Calculated properties

With PBEsol, from the optical spectrum, we obtain for the Lu-Ir-Pd compound Lu$_{2}$IrPd (Fm-3m, cubic) (wavelength: 633, thickness: 10) a plasma energy of the free electrons of 5.82 eV.
With r²SCAN, from the optical spectrum, we obtain for potassium thorium telluride (KTh$_{2}$Te$_{6}$) (I4/mmm, tetragonal) a plasma energy of the free electrons of 4.35 eV.
Calculations on bismuth tantalum selenide (BiTaSe$_{2}$) (P-6m2, hexagonal) with r²SCAN+rVV10, from the optical spectrum yield a plasma energy of the free electrons of 5.03 eV.
With r²SCAN, from the optical spectrum, we obtain for hafnium molybdenum silicide (HfMoSi) (Pnma, orthorhombic) a plasma energy of the free electrons of 3.09 eV.
With PBE, from the optical spectrum, we obtain for Y$_{3}$H$_{4}$Cl$_{2}$ (P-3m1, trigonal) (wavelength: 633, thickness: 10) a plasma energy of the free electrons of 2.00 eV.
Calculations on Li3Au3GeSb2 (Imm2) with r²SCAN, from the optical spectrum yield a plasma energy of the free electrons of 5.59 eV.
With r²SCAN+rVV10, from the optical spectrum, we obtain for YBrF (P4/nmm, tetragonal) a plasma energy of the free electrons of 2.00 eV.
With r²SCAN, from the optical spectrum, we obtain for MoI$_{2}$F$_{6}$ (Cmmm, orthorhombic) a plasma energy of the free electrons of 4.11 eV.